crystal; symmetry; case; theory; result
ZrNb2C3; P4/nmm; -; r²SCAN; net moment 0.00 μB/atom
rhombohedral Li₅Nb₅Rh₅Tl₂In₃; R3m, rhombohedral; -; r2SCAN+rVV10; theoretical band gap 0.85 eV
orthorhombic ZnInGeN₃; C222₁, orthorhombic; -; r2SCAN+rVV10; energy of formation -0.27 eV/atom
rhombohedral Sb; R-3m; -; optB86b-vdW; net moment 0.00 μB/atom
orthorhombic ordered Ta₀.₅Nb₀.₅Ni₃; Pmm2, orthorhombic; -; r²SCAN; net moment 0.00 μB/atom
tetragonal AgScS₂; I4₁md, tetragonal; -; r2SCAN+rVV10; energy of formation -1.39 eV/atom
Be4Si2PN7; C2; -; HSE; theoretical least direct gap 5.00 eV
tetragonal Ta₂Fe₄ZnSi; P4/mmm, tetragonal; -; HSE; theoretical band gap 1.09 eV
triclinic Cs₆Ta₅ReOCl₂F₃₂; P1, triclinic; (0 1 1) face; r2SCAN+rVV10; surface energy 0.19 J/m2
orthorhombic AcHg₂; Imma, orthorhombic; -; GGA-PBEsol; "shear modulus 19 GPa; Young's modulus 50 GPa"
tetragonal Li₅ZnN₄; P4/m, tetragonal; -; r²SCAN; volume 8.4 Å³/atom
tetragonal K₂In₂BiAs; P4/nmm, tetragonal; -; r2SCAN+rVV10; volume 34.0 Å³/atom
ZrTi2B4C; R-3m; (01-18) surface; r²SCAN; surface energy 2.70 J/m2
tetragonal Mg₂SnAs₂Se; I-4m2, tetragonal; -; r²SCAN; "shear modulus 23 GPa; Young's modulus 59 GPa"
rhombohedral ordered BeSe₀.₈S₀.₂; R3m, rhombohedral; -; HSE; theoretical least direct gap 4.42 eV
TiNbO4; Pc; -; r2SCAN+U; theoretical least direct gap 1.07 eV
hexagonal Ca₃CoN₃; P6₃/m, hexagonal; -; r²SCAN; "density 3.34 g/cm³; energy above competing phases -14 meV/atom; cohesive energy 4.47 eV/atom"
monoclinic Ga₄NbO₈; C2/m, monoclinic; -; HSE; theoretical band gap 1.47 eV
rhombohedral Zr₂H₃S₂; R3m, rhombohedral; spin-orbit: if heavy; linear response in r2SCAN; electron-phonon coupling λ 1.36
trigonal BaCu₂TiTe₄; P3₁21, trigonal; temperature: 600, bands: hse06, carriers: electrons, doping: 19; strained cells' levels (r2SCAN, without spin-orbit coupling); electrons' deformation potential 0.6 eV
Zr4C3Br2; P-3m1; -; r²SCAN; "ratio of the second-greatest to the greatest of the three principal plasma energies 1; share of sunlight that a flat surface absorbs 59 %; transmittance of daylight through a film 200 nm thick 1 %; plasmonic quality −ε1/ε2 at 555 nm 0.00; reflectance at 555 nm 26 %; contrast of the reflectance between polarisations at 555 nm 20 points"
orthorhombic CsRbInSb₂; Pnma, orthorhombic; -; r2SCAN+rVV10, from the elastic constants; "longitudinal sound speed of a polycrystal 2.22 km/s; shear sound speed of a polycrystal 1.17 km/s; Debye temperature from the elastic constants 111 K"
Mg2NiO4; Imma; -; r2SCAN+U; bulk modulus 160 GPa
Mo4C15O3N4Cl8; Amm2; -; r2SCAN, from the optical spectrum; plasma energy of the free electrons 3.31 eV
hexagonal ZrMoGeC; P-6m2, hexagonal; -; r2SCAN with the coupling to phonons; Sommerfeld coefficient γ in r2SCAN 4.98 mJ/(mol K²)
cubic TiAuGa; F-43m, cubic; -; r²SCAN; theoretical band gap 0.75 eV
tetragonal Na₂LiMg₂In₃; P-4m2, tetragonal; -; r²SCAN; "density 4.08 g/cm³; cohesive energy 1.97 eV/atom; states at Fermi level 0.182 per eV per atom"
rhombohedral MnCo₂Al₄; R-3m, rhombohedral; -; phonons alone in PBEsol, with the spins held in order, at 300 K; "phonon-limited mean free path of electrons at 300 K 10.4 nm; phonon-limited resistivity at 300 K 15.67 μΩ cm"
LuAlO3; Pnma; temperature: 300, mass of: Lu, mass: 157.2; Boltzmann equation in r2SCAN, with Lu's mass set to 157.2; "share of the lattice thermal conductivity that is tunnelling between modes at 300 K by the Boltzmann equation in r2SCAN, with one element's mass changed 4.56 %; share of the heat-carrying phonons' scattering that is by four-phonon collisions at 300 K by the Boltzmann equation in r2SCAN, with one element's mass changed 5.0 %; free path beyond which half of the heat is carried at 300 K by the Boltzmann equation in r2SCAN, with one element's mass changed 89.3 nm; lattice thermal conductivity along a at 300 K by the Boltzmann equation in r2SCAN, with one element's mass changed 10.50 W/(m K); lattice thermal conductivity along b at 300 K by the Boltzmann equation in r2SCAN, with one element's mass changed 11.95 W/(m K); lattice thermal conductivity along c at 300 K by the Boltzmann equation in r2SCAN, with one element's mass changed 11.57 W/(m K)"
α-Li₂IrO₃; C2/m, monoclinic; -; r2SCAN+rVV10; net moment 0.00 μB/atom
tetragonal PaMnC₂; P4/nmm, tetragonal; -; r²SCAN; "shear modulus 129 GPa; Young's modulus 327 GPa"
trigonal BiMgSeI₃; P3m1, trigonal; wavelength: 530, thickness: 500, diameter: 5, bias: 0, gap: HSE06, bands: semilocal; HSE06, with r2SCAN's spin-orbit correction; theoretical band gap in the photodiode 1.21 eV